DFT results

## SrIn4 (I4/mmm), r2SCAN structure
HSE06 + Boltzmann transport with a constant relaxation time results
remark: the same calculation in r2SCAN missed its lab check on Hall coefficients for a constant mean free path; so anisotropic that a polycrystal's value can lie far from the mean
ordinary weak-field Hall coefficient at 295 K (negative if electron-like) (field along a): 1.82 ×10⁻¹⁰ m³/C
ordinary weak-field Hall coefficient at 295 K (negative if electron-like) (field along c): 8.48 ×10⁻¹⁰ m³/C
ordinary weak-field Hall coefficient at 295 K (negative if electron-like) (averaged over directions): 4.04 ×10⁻¹⁰ m³/C

## Al7Cu2Ca3 (R-3m), crystal structure from r2SCAN
LAK + Boltzmann transport with a constant mean free path results
remark: the same calculation in r2SCAN missed its lab check
ordinary weak-field Hall coefficient at 295 K (negative if electron-like) (field along a): 1.12 ×10⁻¹⁰ m³/C
ordinary weak-field Hall coefficient at 295 K (negative if electron-like) (field along c): 2.30 ×10⁻¹⁰ m³/C
ordinary weak-field Hall coefficient at 295 K (negative if electron-like) (averaged over directions): 1.51 ×10⁻¹⁰ m³/C

## RuSc2Si2 (C2/m), relaxed using the r2SCAN functional, b the shortest axis and a the longest
r2SCAN+SOC + Boltzmann transport with a constant relaxation time results
remark: the same calculation in r2SCAN missed its lab check on Hall coefficients for a constant mean free path; a component's sign depends on the scattering that is assumed; so anisotropic that a polycrystal's value can lie far from the mean
ordinary weak-field Hall coefficient at 295 K (negative if electron-like) (averaged over directions): 6.93 ×10⁻¹⁰ m³/C

## NaCu4Sb2 (R-3m), r2SCAN structure
HSE06 + Boltzmann transport with a constant mean free path results
remark: the same calculation in r2SCAN missed its lab check; the mean Hall coefficient's sign depends on the scattering that is assumed; so anisotropic that a polycrystal's value can lie far from the mean; numerically unsure, as it hardly conducts in one direction
ordinary weak-field Hall coefficient at 295 K (negative if electron-like) (field along a): 16.1 ×10⁻¹⁰ m³/C
ordinary weak-field Hall coefficient at 295 K (negative if electron-like) (field along c): 5.79 ×10⁻¹⁰ m³/C
ordinary weak-field Hall coefficient at 295 K (negative if electron-like) (averaged over directions): 12.7 ×10⁻¹⁰ m³/C

## Hf2PdH2 (I4/mmm), r2SCAN structure
LAK + Boltzmann transport with a constant mean free path results
remark: the same calculation in r2SCAN missed its lab check; a component's sign depends on the scattering that is assumed
ordinary weak-field Hall coefficient at 295 K (negative if electron-like) (field along a): -1.18 ×10⁻¹⁰ m³/C
ordinary weak-field Hall coefficient at 295 K (negative if electron-like) (field along c): -0.007 ×10⁻¹⁰ m³/C
ordinary weak-field Hall coefficient at 295 K (negative if electron-like) (averaged over directions): -0.790 ×10⁻¹⁰ m³/C

## In4NiCa (Cmcm), r2SCAN-relaxed structure, a < c < b
r2SCAN + Boltzmann transport with a constant mean free path results
remark: this method missed its lab check
ordinary weak-field Hall coefficient at 295 K (negative if electron-like) (field along a): 0.989 ×10⁻¹⁰ m³/C
ordinary weak-field Hall coefficient at 295 K (negative if electron-like) (field along b): 1.11 ×10⁻¹⁰ m³/C
ordinary weak-field Hall coefficient at 295 K (negative if electron-like) (field along c): 3.61 ×10⁻¹⁰ m³/C
ordinary weak-field Hall coefficient at 295 K (negative if electron-like) (averaged over directions): 1.90 ×10⁻¹⁰ m³/C

## OsHfP (P-62m), crystal structure from r2SCAN
r2SCAN + Boltzmann transport with a constant relaxation time results
remark: this method missed its lab check on Hall coefficients for a constant mean free path; a component's sign depends on the scattering that is assumed; so anisotropic that a polycrystal's value can lie far from the mean
ordinary weak-field Hall coefficient at 295 K (negative if electron-like) (field along a): -0.445 ×10⁻¹⁰ m³/C
ordinary weak-field Hall coefficient at 295 K (negative if electron-like) (field along c): 15.2 ×10⁻¹⁰ m³/C
ordinary weak-field Hall coefficient at 295 K (negative if electron-like) (averaged over directions): 4.76 ×10⁻¹⁰ m³/C

## YGe3 (Cmcm), r2SCAN structure, axes c < a < b
LAK + Boltzmann transport with a constant mean free path results
remark: the same calculation in r2SCAN missed its lab check; so anisotropic that a polycrystal's value can lie far from the mean
ordinary weak-field Hall coefficient at 295 K (negative if electron-like) (field along a): -2.51 ×10⁻¹⁰ m³/C
ordinary weak-field Hall coefficient at 295 K (negative if electron-like) (field along b): 3.50 ×10⁻¹⁰ m³/C
ordinary weak-field Hall coefficient at 295 K (negative if electron-like) (field along c): 0.289 ×10⁻¹⁰ m³/C
ordinary weak-field Hall coefficient at 295 K (negative if electron-like) (averaged over directions): 0.426 ×10⁻¹⁰ m³/C

## B19 IrW, geometry optimized at the r²SCAN level, axis convention b < a < c
LAK + Boltzmann transport with a constant mean free path results
remark: the same calculation in r2SCAN missed its lab check
ordinary weak-field Hall coefficient at 295 K (negative if electron-like) (field along a): 1.83 ×10⁻¹⁰ m³/C
ordinary weak-field Hall coefficient at 295 K (negative if electron-like) (field along b): 1.76 ×10⁻¹⁰ m³/C
ordinary weak-field Hall coefficient at 295 K (negative if electron-like) (field along c): 0.555 ×10⁻¹⁰ m³/C
ordinary weak-field Hall coefficient at 295 K (negative if electron-like) (averaged over directions): 1.38 ×10⁻¹⁰ m³/C

## ZnNi4Zr (F-43m), crystal structure from r2SCAN
LAK + Boltzmann transport with a constant relaxation time results
remark: the same calculation in r2SCAN missed its lab check on Hall coefficients for a constant mean free path
ordinary weak-field Hall coefficient at 295 K (negative if electron-like): 2.38 ×10⁻¹⁰ m³/C

## Ni2NbSn (Fm-3m), r2SCAN structure
LAK + Boltzmann transport with a constant mean free path results
remark: the same calculation in r2SCAN missed its lab check; the lattice has imaginary phonons at 295 K in one or more functionals
ordinary weak-field Hall coefficient at 295 K (negative if electron-like): -2.83 ×10⁻¹⁰ m³/C

## Au2La (P6/mmm), crystal structure from r2SCAN
r2SCAN+SOC + Boltzmann transport with a constant relaxation time results
remark: the same calculation in r2SCAN missed its lab check on Hall coefficients for a constant mean free path; the lattice has imaginary phonons at 295 K in one or more functionals
ordinary weak-field Hall coefficient at 295 K (negative if electron-like) (field along a): 2.72 ×10⁻¹⁰ m³/C
ordinary weak-field Hall coefficient at 295 K (negative if electron-like) (field along c): 1.26 ×10⁻¹⁰ m³/C
ordinary weak-field Hall coefficient at 295 K (negative if electron-like) (averaged over directions): 2.23 ×10⁻¹⁰ m³/C

## HgCa2 (Pnma), geometry optimized at the r²SCAN level, axis convention b < a < c
HSE06 + Boltzmann transport with a constant relaxation time results
remark: the same calculation in r2SCAN missed its lab check on Hall coefficients for a constant mean free path; so anisotropic that a polycrystal's value can lie far from the mean
ordinary weak-field Hall coefficient at 295 K (negative if electron-like) (field along a): -7.62 ×10⁻¹⁰ m³/C
ordinary weak-field Hall coefficient at 295 K (negative if electron-like) (field along b): -9.69 ×10⁻¹⁰ m³/C
ordinary weak-field Hall coefficient at 295 K (negative if electron-like) (field along c): -6.59 ×10⁻¹⁰ m³/C
ordinary weak-field Hall coefficient at 295 K (negative if electron-like) (averaged over directions): -7.96 ×10⁻¹⁰ m³/C

## Ti2Ga3 (P4/m), r2SCAN structure
r2SCAN+SOC + Boltzmann transport with a constant relaxation time results
remark: the same calculation in r2SCAN missed its lab check on Hall coefficients for a constant mean free path; the mean Hall coefficient's sign depends on the scattering that is assumed
ordinary weak-field Hall coefficient at 295 K (negative if electron-like) (field along a): 0.196 ×10⁻¹⁰ m³/C
ordinary weak-field Hall coefficient at 295 K (negative if electron-like) (field along c): -1.99 ×10⁻¹⁰ m³/C
ordinary weak-field Hall coefficient at 295 K (negative if electron-like) (averaged over directions): -0.531 ×10⁻¹⁰ m³/C

## Os (P63/mmc), r2SCAN structure
r2SCAN+SOC + Boltzmann transport with a constant mean free path results
remark: the same calculation in r2SCAN missed its lab check; the mean Hall coefficient's sign depends on the scattering that is assumed
ordinary weak-field Hall coefficient at 295 K (negative if electron-like) (field along a): 0.065 ×10⁻¹⁰ m³/C
ordinary weak-field Hall coefficient at 295 K (negative if electron-like) (field along c): -0.589 ×10⁻¹⁰ m³/C
ordinary weak-field Hall coefficient at 295 K (negative if electron-like) (averaged over directions): -0.153 ×10⁻¹⁰ m³/C

## In4IrCa (Pmma), relaxed using the r2SCAN functional, b the shortest axis and a the longest
PBEsol + Boltzmann transport with a constant mean free path results
remark: the same calculation in r2SCAN missed its lab check
ordinary weak-field Hall coefficient at 295 K (negative if electron-like) (field along a): 7.99 ×10⁻¹⁰ m³/C
ordinary weak-field Hall coefficient at 295 K (negative if electron-like) (field along b): 3.12 ×10⁻¹⁰ m³/C
ordinary weak-field Hall coefficient at 295 K (negative if electron-like) (field along c): 9.56 ×10⁻¹⁰ m³/C
ordinary weak-field Hall coefficient at 295 K (negative if electron-like) (averaged over directions): 6.89 ×10⁻¹⁰ m³/C

## Ru4LaB4 (P42/n), crystal structure from r2SCAN
LAK + Boltzmann transport with a constant mean free path results
remark: the same calculation in r2SCAN missed its lab check
ordinary weak-field Hall coefficient at 295 K (negative if electron-like) (field along a): 6.30 ×10⁻¹⁰ m³/C
ordinary weak-field Hall coefficient at 295 K (negative if electron-like) (field along c): 2.33 ×10⁻¹⁰ m³/C
ordinary weak-field Hall coefficient at 295 K (negative if electron-like) (averaged over directions): 4.97 ×10⁻¹⁰ m³/C

## Pt5SiSb (P4/mmm), crystal structure from r2SCAN
LAK + Boltzmann transport with a constant relaxation time results
remark: the same calculation in r2SCAN missed its lab check on Hall coefficients for a constant mean free path
ordinary weak-field Hall coefficient at 295 K (negative if electron-like) (field along a): -2.07 ×10⁻¹⁰ m³/C
ordinary weak-field Hall coefficient at 295 K (negative if electron-like) (field along c): 1.62 ×10⁻¹⁰ m³/C
ordinary weak-field Hall coefficient at 295 K (negative if electron-like) (averaged over directions): -0.840 ×10⁻¹⁰ m³/C

## yttrium tetraboride (P4/mbm), crystal structure from r2SCAN
LAK + Boltzmann transport with a constant relaxation time results
remark: the same calculation in r2SCAN missed its lab check on Hall coefficients for a constant mean free path; so anisotropic that a polycrystal's value can lie far from the mean
ordinary weak-field Hall coefficient at 295 K (negative if electron-like) (field along a): -3.49 ×10⁻¹⁰ m³/C
ordinary weak-field Hall coefficient at 295 K (negative if electron-like) (field along c): -20.7 ×10⁻¹⁰ m³/C
ordinary weak-field Hall coefficient at 295 K (negative if electron-like) (averaged over directions): -9.22 ×10⁻¹⁰ m³/C

## B2 YIn (Pm-3m), r2SCAN structure
r2SCAN + Boltzmann transport with a constant mean free path results
remark: this method missed its lab check
ordinary weak-field Hall coefficient at 295 K (negative if electron-like): -6.12 ×10⁻¹⁰ m³/C

## Ba5Ga5Pb (P-6m2), r2SCAN structure
r2SCAN + Boltzmann transport with a constant relaxation time results
remark: this method missed its lab check on Hall coefficients for a constant mean free path; may not be converged
ordinary weak-field Hall coefficient at 295 K (negative if electron-like) (field along a): 8.69 ×10⁻¹⁰ m³/C
ordinary weak-field Hall coefficient at 295 K (negative if electron-like) (field along c): -9.14 ×10⁻¹⁰ m³/C
ordinary weak-field Hall coefficient at 295 K (negative if electron-like) (averaged over directions): 2.74 ×10⁻¹⁰ m³/C

## tantalum dihydride (Fm-3m), crystal structure from r2SCAN
HSE06 + Boltzmann transport with a constant relaxation time results
remark: the same calculation in r2SCAN missed its lab check on Hall coefficients for a constant mean free path
ordinary weak-field Hall coefficient at 295 K (negative if electron-like): -1.55 ×10⁻¹⁰ m³/C

## ZrAu4 (Pnma), r2SCAN structure, axes b < a < c
HSE06 + Boltzmann transport with a constant mean free path results
remark: the same calculation in r2SCAN missed its lab check
ordinary weak-field Hall coefficient at 295 K (negative if electron-like) (field along a): -2.68 ×10⁻¹⁰ m³/C
ordinary weak-field Hall coefficient at 295 K (negative if electron-like) (field along b): -1.04 ×10⁻¹⁰ m³/C
ordinary weak-field Hall coefficient at 295 K (negative if electron-like) (field along c): -0.699 ×10⁻¹⁰ m³/C
ordinary weak-field Hall coefficient at 295 K (negative if electron-like) (averaged over directions): -1.48 ×10⁻¹⁰ m³/C

## δ′-LiAl3 (Pm-3m)
RPBE + Boltzmann transport with electron-phonon scattering results
remark: the same calculation in r2SCAN missed its lab check on Hall coefficients for a constant mean free path
ordinary weak-field Hall coefficient at 295 K (negative if electron-like): 0.154 ×10⁻¹⁰ m³/C
phonon-limited Hall mobility at 295 K: 3.0 cm²/(V s)